Ca2Rh2Sb (C2/c) was studied in r2SCAN, where its permittivity at 633 nm (ε1) equals -0.85 and its permittivity at 633 nm (ε2) equals 15.

Within r2SCAN, ZnInSn2 (P4/mmm) is found to have a permittivity at 633 nm (ε1) of -44 and a permittivity at 633 nm (ε2) of 23.

Within r²SCAN+rVV10, Sc5SiTe5 (C2/m) is found to have a permittivity at 633 nm (ε1) of 10 and a permittivity at 633 nm (ε2) of 10.

Within r2SCAN, Zr2NiGe (P2_1/m) is found to have a permittivity at 633 nm (ε1) of 0.39 and a permittivity at 633 nm (ε2) of 15.

Within r²SCAN+rVV10, NiPtTe2 (R3m) is found to have a permittivity at 633 nm (ε1) of -11 and a permittivity at 633 nm (ε2) of 17.

Within r2SCAN, Ti2Ir3Al2 (R-3m) is found to have a permittivity at 633 nm (ε1) of 11 and a permittivity at 633 nm (ε2) of 20.

Within r2SCAN, Pt5Si (C2/m) is found to have a permittivity at 633 nm (ε1) of -10 and a permittivity at 633 nm (ε2) of 24.

C14 TbMg2 was studied in r2SCAN, where its permittivity at 633 nm (ε1) equals -4.1 and its permittivity at 633 nm (ε2) equals 10.